MnFe7 in I4/mmm, (100) surface, 5.9 Å film / HISS / calculated E$_g$ 0.00 eV
plutonium triiodide in Cmcm, orthorhombic / rVV10 (remark: doubtful) / calculated E$_g$ 0.00 eV
V$_2$Al$_2$O$_7$(001) slab in C2/c, monoclinic, 9.7 Å film / MGGAC / calculated E$_g$ 0.76 eV
In$_2$PdNiSr$_2$ in Pmn2$_1$, orthorhombic / SOGGA / calculated E$_g$ 0.00 eV
CdHg4SeTe4 in Imm2, (010) surface, 6.8 Å film / HISS / calculated E$_g$ 1.40 eV
BiSn$_2$Au$_3$(100) slab in P2$_1$/m, monoclinic, 14.4 Å film / HSE06 / calculated E$_g$ 0.00 eV
Bi$_2$CoTi$_4$(101) slab in I4/mcm, tetragonal, 6.5 Å film / HSEsol / calculated E$_g$ 0.00 eV
Ag$_2$CaSiSe$_4$(100) slab in I222, orthorhombic, 3.5 Å film / r2SCAN+D3(BJ) / calculated E$_g$ 2.41 eV
Al$_2$Ti in P6$_3$/mmc, hexagonal / HSEsol / calculated E$_g$ 0.00 eV
CdBeSe$_2$(100) slab in Pmn2$_1$, orthorhombic, 9.7 Å film / HSE06 / calculated E$_g$ 2.98 eV
ZnAuLaCa(110) slab in F$\bar{4}$3m, cubic, 5.2 Å film / HSE06 / calculated E$_g$ 0.00 eV
As4Se3SBr4 in Cm / DD-r2SCANH / calculated E$_g$ 2.00 eV
PbTe$_2$ in Pnnm, orthorhombic / rev-vdW-DF2 / calculated E$_g$ 0.32 eV
Al$_6$AuLa$_2$Ge$_4$(10$\bar{1}$1) slab in R$\bar{3}$m, rhombohedral, 7.3 Å film / PBEsol / calculated E$_g$ 0.00 eV
W$_3$V$_4$Ti$_2$(11$\bar{2}$0) slab in P$\bar{3}$m1, trigonal, 8.7 Å film / HSEsol / calculated E$_g$ 0.00 eV
Cu$_2$Pd$_2$Ba$_3$(010) slab in C2/m, monoclinic, 8.7 Å film / r2SCAN / calculated E$_g$ 0.00 eV
HfZrS2Te2 in P2/m, sheet, 3 layers / MS2 / calculated E$_g$ 0.00 eV
Ir$_3$Ru(11$\bar{2}$0) slab in R$\bar{3}$m, rhombohedral, 12.1 Å film / rMS-RPBEl / calculated E$_g$ 0.00 eV
Ga$_3$RhLa(100) slab in I4mm, tetragonal, 6.4 Å film / HISS / calculated E$_g$ 0.00 eV
gallium monoxide(001) slab in P4$_1$2$_1$2, tetragonal, 11.2 Å film / HSEsol / calculated E$_g$ 0.00 eV
Al$_4$NP$_3$(11$\bar{2}$0) slab in R3m, rhombohedral, 5.5 Å film / HISS / calculated E$_g$ 1.59 eV
Sc4FeGa3 in P4/mmm / HSE06 / calculated E$_g$ 0.00 eV
KScTe4 in P4/nbm / MS1 (remark: doubtful: the gap is so narrow that the bands may be crossed or inverted) / calculated E$_g$ 0.07 eV
ordered Hf$_{0.75}$Ti$_{0.25}$Te$_2$ in R$\bar{3}$m, rhombohedral / MS-B86bl / calculated E$_g$ 0.00 eV